First-principles data

Q: What does r²SCAN give for NaNb2O4(010) surface (space group Pbcm)?
A: The electron work function is 1.45 eV.

Task: estimate the r²SCAN result for the (011) surface of La4CoNi (space group P21/m) (no spin).
Answer: electron work function 2.59 eV

Task: estimate the GGA-PBEsol result for Ti3N2(01-15) surface (space group R-3c).
Answer: electron work function 3.29 eV

Task: estimate the r2SCAN+rVV10 result for Y3Te2S2(31-1) surface (space group C2/m).
Answer: electron work function 3.58 eV

Task: estimate the r²SCAN result for the (121) surface of YNiO3 (space group Pnma).
Answer: electron work function 5.91 eV

Task: estimate the r²SCAN result for the (0001) surface of AgBiO3 (space group R-3).
Answer: electron work function 6.24 eV

Q: What does r²SCAN give for HfZr4O(331) surface (space group C2/c)?
A: The electron work function is 3.10 eV.

Q: What does r2SCAN+rVV10 give for Sc2OsPd(111) surface (space group Fm-3m)?
A: The electron work function is 3.62 eV.

Q: What does r²SCAN give for Cu2AlSi2(112) surface (space group P4/nmm)?
A: The electron work function is 4.58 eV.

Task: estimate the r2SCAN+rVV10 result for the (100) surface of Mn3Fe (space group Immm).
Answer: electron work function 3.91 eV

Task: estimate the r2SCAN+rVV10 result for Na2HgPb(001) surface (space group Cmcm).
Answer: electron work function 3.39 eV

Task: estimate the r²SCAN result for Sc4ZrO(01-18) surface (space group R-3m).
Answer: electron work function 3.40 eV

Q: What does r²SCAN give for Ta3W(112) surface (space group Immm)?
A: The electron work function is 4.83 eV.

Q: What does r²SCAN give for BaAu4Al4(130) surface (space group I4/m)?
A: The electron work function is 3.83 eV.

Task: estimate the r²SCAN result for Ti8ON3(201) surface (space group C2/m).
Answer: electron work function 4.01 eV

Task: estimate the r²SCAN result for Fe3Ge2(01-12) surface (space group R-3m).
Answer: electron work function 4.61 eV

Q: What does r²SCAN give for the (111) facet of Mo (molybdenum) (space group Im-3m)?
A: The electron work function is 4.01 eV.
Experiment gives the (111) surface of Mo (Im-3m) a work function of 4.37 eV (single crystal, (111) face, recommended from several methods).

Task: estimate the r²SCAN result for UNi4Pt(100) surface (space group F-43m).
Answer: electron work function 4.70 eV

Q: What does r²SCAN give for HfZrO(30-2) surface (space group P21/c)?
A: The electron work function is 3.18 eV.

Task: estimate the GGA-PBEsol result for Y10In3Bi3(10-10) surface (space group P-62m).
Answer: electron work function 4.02 eV

Task: estimate the r²SCAN result for Pd2Al(013) surface (space group Pnma).
Answer: electron work function 4.76 eV

Task: estimate the r²SCAN result for Nb2CuSi2(211) surface (space group P4/mbm).
Answer: electron work function 4.49 eV

Q: What does r²SCAN give for the (100) surface of In3O4 (space group Fd-3m)?
A: The electron work function is 3.59 eV.

Task: estimate the r²SCAN result for the (210) surface of TiRhSi (space group Pnma).
Answer: electron work function 4.64 eV